DFT results

Q: What does DFT (PBEsol) give for CdHgSTe (space group #160)?
A: The formation energy is -0.27 eV/atom.